DFT results

InGaZnO₄ in a low-density amorphous state at 5.53 g/cm³, O atom (bonded to 1 In, 1 Ga and 1 Zn; to 1 In, 2 Ga and 1 Zn without the defect; 3.53 Å from the defect) at an O vacancy holding one H (charge -1; as H on metal; the missing O was bonded to 1 Ga and 2 Zn; nearest metals Ga at 1.6 Å, Zn at 2.4 Å, Zn at 2.8 Å, Zn at 3.3 Å and Ga at 3.3 Å); r2SCAN (remark: not checked against measurements; a learned potential made the glass; metals trap two of the electrons, and in HSE06 such forms are almost never as stable as charge +1; without the cell's charged background, about 0.2 eV higher per unit of positive charge; with the core hole its sign may differ); initial-state O 1s binding energy relative to the average for oxygen in the defect-free film -0.01 eV; initial-state contribution to the O 1s binding energy shift, referenced to the same atom with no defect present -0.40 eV
a-SiO₂ with 4.1 surface OH sites per nm², band of the Si-C stretch of CH3 bonded to Si (mixed with the motion of the slab's own bonds; one mode per cell) at the reacting site after the step O-H* + SiMe3Cl → O-SiMe3* + HCl, 1.5 nm² cell; PBEsol (remark: one small patch, and a learned potential made the glass; the product may have lower forms); average length of the stretching bonds 1.861 angstrom
c-elemental silicon, interstitial hydrogen paired with interstitial iron, charge +1, spin 1, about Cs symmetry; HSE06; integrated spin density summed over all Fe sites 2.39 electrons; integrated spin density summed over all H sites -0.09 electrons; integrated spin density summed over all Si sites -0.31 electrons
polar orthorhombic (Pca21) Hf0.5Zr0.5O2, (101) film at +3% biaxial strain, one quasi-random Hf16Zr16O64 cell, single domain, axis 1 the long one and 3 along the polarization as counted from fluorite; r2SCAN+rVV10; unrelaxed-ion elastic constant C33 424 GPa
isolated neutral Cl–Pd atom pair, lowest electronic state found, relative to the separate atoms; scalar-relativistic CCSD(T) (remark: not checked against measurements); E_int at R = 0.7 Å 494.5 eV; E_int at R = 0.8 Å 293.9 eV; E_int at R = 0.9 Å 174.7 eV; E_int at R = 1 Å 106.2 eV; E_int at R = 1.1 Å 65.97 eV; E_int at R = 1.2 Å 41.18 eV
the aqueous cleavage of the Si-N bond of Si(NH2)3-NHSi(NH2)3 (a cluster model of silicon nitride) by water (helped by H3PO4), 3 further explicit waters, etchant at 1 mol/L, associative path; PBE0-D3(BJ)/SMD//B3LYP-D4 (remark: this method missed its lab check); ΔGRC relative to isolated reactants (T = 25 °C) -48.2 kJ mol⁻¹; ΔG of TS1 for Si-O bond formation at 25 °C with respect to the separate reactants -15.2 kJ mol⁻¹; relative free energy ΔG of the adduct IM1 at 25 °C (separated reactants taken as zero) -36.1 kJ mol⁻¹; Gibbs free energy of the second intermediate (adduct) relative to the separated reactants at 25 °C -45.4 kJ mol⁻¹; ΔG(TS3, H transfer) vs. separated reactants at 25 °C -40.4 kJ mol⁻¹; ΔG(separated reactants → adduct IM3) at 25 °C -67.6 kJ mol⁻¹
Al(C₂H₅)* → Al* + C₂H₅* on the Al/Ni-terminated NiAl(110) surface; harmonic transition-state theory on r2SCAN+rVV10//rev-vdW-DF2 (remark: the same calculation in rev-vdW-DF2 missed its lab check on barriers); log10 k_fwd (s⁻¹) at 200 °C -4.6; log10 k_fwd (s⁻¹) at 300 °C -1.7; log10 k_fwd (s⁻¹) at 400 °C 0.4; log10(k_rev/s⁻¹) at 300 °C, per site at unit coverages 11.3
HfZrO₄ (hafnium zirconate) (P1̄, triclinic), interstitial tungsten, an ordered alloy; r2SCAN with HSE06 band edges (remark: a lower state may be missing); E_ZPL (hole capture, initial charge +2) 3.02 eV; lattice reorganization energy λ (h⁺ capture, initial q = +2) 0.80 eV; average phonon energy for hole capture in charge state +2 61 meV; lower bound on the electron–phonon coupling strength (Huang–Rhys S) for hole capture at defect charge +2 13.1; classical barrier for nonradiative hole capture in charge state +2 1.53 eV; PL band width W(300 K) for hole capture by the +2 state 0.57 eV
4H-carborundum, iron substituting for silicon, 4H polytype, charge -2, spin 2, on the hexagonal site of Si, about Cs symmetry, nucleus: Si with 4 C at 1.82 to 1.91 Å, 3.07 Å from the atom with the most spin, mean of 2 alike, the lower in isotropic coupling's size of 2 such; PBEsol on HSE06 geometries (remark: sensitive to the k-mesh); spin density integrated over the atom's Voronoi cell 0.021 electrons
homogeneous gas reaction MoF₅ + SiH₂ → Mo(SiH₂F)F₄ (bond insertion); PBE0-D3(BJ)//ωB97X-D3(BJ) (remark: the same calculation in ωB97M-V missed its lab check on transition metals' reaction enthalpies); enthalpy change of the reaction at 298 K -291.7 kJ mol⁻¹
carbon dangling bond with three silicon back bonds near the interface between SiO₂ and the polar surfaces of 4H-SiC, 0.8 Å into the 4H-SiC from interface 2, the C face, (000-1), of 4H-SiC against SiO2, total charge 0, reaction: C-H → bare C + H on a nearby anion; HISS (remark: one path at one site in one model; the same calculation in HSE06 missed its lab check); activation energy of the forward reaction 2.86 eV; reverse reaction barrier 0.42 eV; energy of the final state relative to the initial state 2.44 eV
reaction CHC* → CH* + C* on Ru(0001) precovered with 3.9 CO per nm², 1.02 nm² cell; harmonic transition-state theory on RPBE//rev-vdW-DF2; log10 k_fwd (s⁻¹) at 200 °C 2.6; log10 k_fwd (s⁻¹) at 300 °C 4.4; log10 k_fwd (s⁻¹) at 400 °C 5.7; log10(k_rev/s⁻¹) at 300 °C, per site at unit coverages 3.1